DFT results

CdHg₂Zn₂Te₅ in Imm2, V(Zn)× (site 1 of 2), 30-atom cell, from the pure elements by MACE-MPA-0 (machine-learned potential) => defect formation energy 1.6 eV
Zr₂TiGeO₈ in Pmmm by DFT (PBE) => density 5.104 g/cm³, mean distance to the nearest neighbour 1.986 Å, lattice constant a 3.112 Å, lattice constant b 6.656 Å, lattice constant c 6.768 Å, mean distance from Zr to its 6 nearest neighbours 2.098 Å
spinel cadmium thioaluminate in Fd3̄m by DFT-LDA (remark: doubtful: it includes the strain energy of another functional's geometry) => energy of formation -1.1 eV/atom
ZrTiSi₂(010) in Pmc2₁, 5.2 Å film by DFT (PBEsol) => work function 3.7 eV
L10 NiCu(110), 10.5 Å film by DFT (PBE) => work function 4.7 eV
GeSi₃(100) in C2, 10.1 Å film, hydrogen-capped by r2SCAN meta-GGA => calculated band gap 0.6 eV
Cd5S4Te in I-4m2 by DFT (PBEsol) => density 5.143 g/cm³, mean distance to the nearest neighbour 2.559 Å, lattice constant a 4.226 Å, lattice constant c 29.57 Å, mean distance from Cd to its 4 nearest neighbours 2.582 Å
Zr₄N₄Cl₃Br, V(Cl)× (site 1 of 2) in a sheet, 36-atom cell by r2SCAN+D3(BJ) => net spin moment of the cell 1 μB, largest spin moment on one atom 0.075 μB
In₂Ga₂SbAsBi₂ in R3m by HSE06+D3(BJ)-ATM => calculated band gap 0.0 eV
eta2-AlCu, In(Al) (next to 5 Al and 6 Cu), 1 in 15 by DFT (PBE) => lattice constant a 12.18 Å, lattice constant b 4.118 Å, lattice constant c 6.985 Å, mean distance from the doped site to its 11 nearest neighbours 2.835 Å, change in volume per atom 1.719 %
In₅P₂As₃ in Cm, V(As)× (site 2 of 3), 30-atom cell by SCAN (remark: doubtful: the moment doesn't fit the electron count, so bands are partly filled on this k-mesh) => net spin moment of the cell 0.875 μB, largest spin moment on one atom 0.086 μB
TaWMo₂S₈ in Pmm2, Ta(Mo)× (site 1 of 2), 24-atom cell by r2SCAN+rVV10 => mean outward shift of the defect site's first shell of neighbours 0.025 Å, largest shift of a host atom 0.040 Å
AuTlI₄ in P2₁/c, ultrathin sheet, 1 layer by DFT-LDA => electron affinity 5.5 eV
tetragonal Zr₂Fe(101), 8.3 Å film by DFT (PBEsol) => density of states within about 0.2 eV of the Fermi level 1.279 states/eV per atom
Mg₂CdZnO₄ in P3m1 by DFT (PBE) => elastic Debye temperature 400.1 K
Fe₃Ag in Pm3̄m by DFT (PBEsol) => Drude plasma energy (mean over directions) 6.044 eV, resistivity times mean free path, ρλ (mean over directions) 6.946 10⁻¹⁶ Ω m², Poisson's ratio (Hill average) 0.345, longitudinal speed of sound in a polycrystal 5.371 km/s, transverse speed of sound in a polycrystal 2.610 km/s, elastic Debye temperature 375.4 K